Formula, Case, Method, Remark, Result
OH-covered wurtzite CoO(0001) (5.7 bridging OH/nm²) as a model for the native oxide on Co, "reaction Hf(NEtMe)4 → Hf(NEtMe)3* + NEtMe* (with further changes of bonds; Hf(NEtMe)4 = tetrakis(ethylmethylamido)hafnium), 1.40 nm² periodic slab model", HSE06-D3(BJ)//r²SCAN+rVV10, r2SCAN+rVV10 missed its lab check on barriers; a higher saddle may lie on the way; includes a rearrangement of the surface, activation barrier from the adsorbed state 0.94 eV
"HF adsorbed on zinc-blende ZnS(110), with one H2S for each top Zn, a third of them split into SH and H", "adsorbed as the whole molecule, 0.82 per square nanometre", ωB97M-V//r²SCAN+rVV10, "not checked against measurements; the surface is metastable, as it has a lower form", adsorbate binding energy Eb (more negative = stronger binding) -0.50 eV
chlorine atom replacing aluminum at the Σ3 [1-10](112) symmetric tilt grain boundary in NiAl of CsCl type, A = 0.80 nm² per solute, PBEsol, not checked against measurements, "ΔE_seg for the lowest-energy segregation site, bulk NiAl substitutional reference (negative = attractive) -0.69 eV"
Mg_Al in a-Al2O3 between molybdenum electrodes with (110) surfaces, "2.9 Å from the electrode's outer plane at interface 1, at a site bonded to 4 O, 8.9×10¹³ per cm²", LAK, one site in one model; includes another atom's leaving its site, defect-to-electrode electron transfer (Bader charge analysis) -0.61; Bader charge of the Mg atom 1.76 e